Calculated properties

* dimerized Si0.5Ge0.5(100)-(2×1) with all dimer atoms singly capped by hydrogen, etch step (*Ge)(*Si)(*SiH)Ge(OH) + H2O(g) + H2O(g) → (*Ge)(*Si)Ge(OH)2 + *SiH2 + H2O(g) (H2O breaking the Ge-Si dimer bond, with a second H2O as the proton's relay), reacting Ge (pre-reaction bonds Ge–O 1.81, Ge–Si 2.40/2.48, Ge–Ge 2.45 Å), 2.48 Å bond broken, 1.22 nm² slab cell: HSE06-D3(BJ)//r²SCAN+rVV10 with a ωB97M-V cluster correction (remark: not checked against measurements; one random arrangement of the alloy) coadsorption energy E_coads of both reactant molecules (negative = bound) -0.92 eV, ΔE_rxn with reactants and products at infinite separation -0.42 eV, E(adsorbed products) − E(separated reactants) -0.77 eV, E_des of the gaseous product 0.35 eV
* α-cristobalite SiO2(101) with a surface NH2 density of 4.9 nm⁻², etch step (*O)SiF3 + HF(g) + HF(g) → *OH + HF(g) + SiF4(g) (HF breaking the last Si-O back bond, with a second HF as the proton's relay; once the site has reacted with 2 HF), periodic slab with a lateral area of 1.63 nm²: HSE06-D3(BJ)//r²SCAN+rVV10 (remark: not checked against measurements; a proton is already shared or passed in the adsorbed state; other bonds change too; the surface is metastable, as it has a lower form) coadsorption energy E_coads of both reactant molecules (negative = bound) -1.47 eV
* β-Si3N4(0001) with 6.0 OH and 6.0 NH per nm², etch step (*N)SiF3 + HF(g) + HF(g) → *NH + HF(g) + SiF4(g) (HF breaking the last Si-N back bond, with a second HF as the proton's relay; once the site has reacted with 2 HF), 1.50 nm² cell: RPBE//r²SCAN+rVV10 (remark: not checked against measurements; the adsorbed state has already changed a bond; the surface is metastable, as it has a lower form) coadsorption energy E_coads of both reactant molecules (negative = bound) -0.42 eV
* hydroxylated beta-phase Ga2O3(010) carrying 5.8 on-top OH and 5.8 bridging OH per nm², etch step *Ga + *OH + HF(g) + HF(g) → *Ga-F + HF(g) + H2O(g) (HF turning OH into H2O, with a second HF as the proton's relay), periodic slab with a lateral area of 1.37 nm²: r²SCAN+rVV10 (remark: not checked against measurements) coadsorption energy E_coads of both reactant molecules (negative = bound) -1.59 eV, ΔE_rxn with reactants and products at infinite separation 0.13 eV, rxn energy (sep. reactants → sep. products, best site found) -0.42 eV, E(adsorbed products) − E(separated reactants) -2.05 eV
* H-covered Ge(111) with one adatom bound to each topmost Ge, etch step (*Ge)Si(OH)3 + HF(g) + H2O(g) → *GeH + H2O(g) + SiF(OH)3(g) (HF breaking the last Si-Ge back bond, with H2O as the proton's relay), periodic slab with a lateral area of 1.25 nm²: HSE06-D3(BJ)//r²SCAN+rVV10 (remark: not checked against measurements) coadsorption energy E_coads of both reactant molecules (negative = bound) -1.03 eV, ΔE_rxn with reactants and products at infinite separation -0.90 eV, E(adsorbed products) − E(separated reactants) -1.59 eV, energy to remove the two co-adsorbed product molecules to the gas phase 0.69 eV
* GaN (0001) face bearing NH3 on one in four first-layer Ga atoms and NH2 on all the others, etch step *Ga + *NH2 + HF(g) + H2O(g) → *Ga-F + H2O(g) + NH3(g) (HF turning NH2 into NH3, with H2O as the proton's relay), lateral cell area of 1.05 nm²: ωB97M-V//r²SCAN+rVV10 (remark: not checked against measurements; the polar slab has an unscreened field) coadsorption energy of the two molecules before reaction (negative = bound) -0.92 eV, ΔE (separated reactants → separated products) -1.24 eV, reaction energy to the adsorbed products, referenced to the separated reactants, excluding desorption -0.11 eV
* OH/H-terminated GaAs(110) (OH on every top Ga, H on every top As), etch step *Ga + *AsH + HF(g) + NH3(g) → *Ga-F + *AsH-H + NH3(g) (HF splitting its H-F bond over Ga and AsH, with NH3 as the proton's relay), lateral cell area of 1.35 nm²: RPBE//r²SCAN+rVV10 (remark: not checked against measurements; the surface is metastable, as it has a lower form) coadsorption energy of the two molecules before reaction (negative = bound) -0.81 eV
* amorphous Si2N2O with NH2, OH and NH surface densities of 1.7, 3.4 and 3.4 nm⁻², respectively, etch step (*O)2Si(OH)2 + H2O(g) + H2O(g) → (*O)Si(OH)3 + *OH + H2O(g) (H2O breaking the Si-O back bond, with a second H2O as the proton's relay; once the site has reacted with 1 H2O), Si site with initial Si-O bond lengths of 1.61, 1.62, 1.64 and 1.65 Å, cleavage of the 1.65 Å bond, 1.18 nm² surface cell: RPBE//r²SCAN+rVV10 (remark: not checked against measurements; one patch of a glass that a learned potential made; one site of one small amorphous model; the reference surface relaxed to a lower form; the surface is metastable, as it has a lower form) coadsorption energy E_coads of both reactant molecules (negative = bound) -1.02 eV, rxn energy (sep. reactants → sep. products, best site found) -1.08 eV
* Si(100)-(2×1) with mixed OH/H termination, one OH and one H on every dimer, all OH on a common side of the row, etch step (*Si)2(*SiH)Si(OH) + HF(g) + HF(g) → (*Si)2(*SiH)SiF + HF(g) + H2O(g) (HF replacing OH, with a second HF as the proton's relay), lateral cell area of 1.18 nm²: RPBE//r²SCAN+rVV10 (remark: not checked against measurements; the surface is metastable, as it has a lower form) coadsorption energy of the two molecules before reaction (negative = bound) -0.76 eV
* fluorinated wurtzite ZnO(0001), with 5.6 bridging F per nm², etch step *ZnF2 + *O + HF(g) + H2O(g) → *ZnF2-F + *O-H + H2O(g), where F is shared with Zn and Zn (HF splitting its H-F bond over ZnF2 and O, with H2O as the proton's relay), lateral cell area of 1.08 nm²: rev-vdW-DF2//r²SCAN+rVV10 (remark: not checked against measurements; the polar slab has an unscreened field) coadsorption energy of the two molecules before reaction (negative = bound) -1.90 eV, most favorable ΔE_r among the sites examined, with reactants and products both at infinite separation -0.67 eV